Calculated properties

We ran r²SCAN+rVV10 on antipolar orthorhombic Pbca ZrO<sub>2</sub> with a lutetium cation fraction of 6.25% and a compensating oxygen-vacancy concentration of 1.56% of O sites (coherent with the (001) plane of the polar phase at +2% biaxial strain, in its own most stable orientation, one SQS supercell (Zr<sub>30</sub>Lu<sub>2</sub>O<sub>63</sub>)) (remark: not checked against measurements) and found that its relative energy with respect to the ferroelectric Pca2_1 film is -19.3 meV per formula unit.